r²SCAN gives ordered Cd0.25Zn0.75O in Pmn2_1, No. 31 a me* along a of 0.16 m_0, an electron effective mass along b of 0.17 m_0 and an electron mass parallel to the c-axis of 0.17 m_0.
r²SCAN+U gives MnMgCs2F6 in R3m, No. 160 an effective mass of electrons in the (001) plane of 0.51 m_0 and an electron mass parallel to the c-axis of 0.56 m_0.
r²SCAN+rVV10 gives CsAt2F in P4/mmm, No. 123 an effective mass of electrons in the (001) plane of 1.1 m_0 and an electron mass parallel to the c-axis of 0.13 m_0.
r²SCAN+rVV10 gives SnCs2Se3 in C2/m, No. 12 an electron effective mass along b of 0.71 m_0, a conduction-band effective mass at 4° from [10−1] of 1.1 m_0 and a conduction-band effective mass at 18° from [101] of 1.9 m_0.
r²SCAN predicts that zinc nitride fluoride in Pna2_1, No. 33 has a me* along a of 0.38 m_0, an electron effective mass along b of 0.38 m_0 and an electron mass parallel to the c-axis of 0.39 m_0.
r²SCAN predicts that CrBi2O6 in Aea2, No. 41 has an electron mass parallel to the c-axis of 1.0 m_0, an electron effective mass along b of 1.2 m_0 and a me* along a of 1.7 m_0.
r²SCAN predicts that SrCuMgP2O8 in P-1, No. 2 has a conduction-band effective mass at 12° from [110] of 11 m_0 and a conduction-band effective mass at 12° from the normal to the (001) plane of 45 m_0.
r²SCAN predicts that LiBaLuO3 in Cmcm has a me* along a of 0.31 m_0, an electron effective mass along b of 0.82 m_0 and an electron mass parallel to the c-axis of 1.2 m_0.
r²SCAN+rVV10 gives ZrRa2Se4 in I4/mmm, No. 139 an effective mass of electrons in the (001) plane of 0.17 m_0.
r²SCAN predicts that MgLi2H4 in Pbam, No. 55 has an electron mass parallel to the c-axis of 0.35 m_0, a me* along a of 0.54 m_0 and an electron effective mass along b of 0.63 m_0.
r²SCAN+rVV10 gives InSiAs in Imm2 a me* along a of 0.15 m_0, an electron mass parallel to the c-axis of 0.58 m_0 and an electron effective mass along b of 0.59 m_0.
r²SCAN predicts that ordered CuBSe1.5S0.5 in C2, No. 5 has an electron mass parallel to the c-axis of 0.37 m_0, an electron effective mass along b of 0.38 m_0 and an electron effective mass m* parallel to the reciprocal axis a* of 0.72 m_0.
r²SCAN+rVV10 predicts that ordered CsBr0.4Cl0.6 in C2/m, No. 12 has an electron effective mass along b of 0.40 m_0, a conduction-band effective mass at 9° from the normal to the (001) plane of 0.43 m_0 and an electron effective mass me* at 9° from a of 0.47 m_0.
r²SCAN gives Ag3LiRb2F12 in R-3, No. 148 an effective mass of electrons in the (001) plane of 32 m_0 and an electron mass parallel to the c-axis of 10 m_0.
r²SCAN+rVV10 gives GeAsS in Pnna, No. 52 an electron effective mass along b of 0.48 m_0, an electron mass parallel to the c-axis of 0.51 m_0 and a me* along a of 0.60 m_0.
r²SCAN predicts that Al2CTe in I-42d, No. 122 has an effective mass of electrons in the (001) plane of 0.25 m_0 and an electron mass parallel to the c-axis of 0.55 m_0.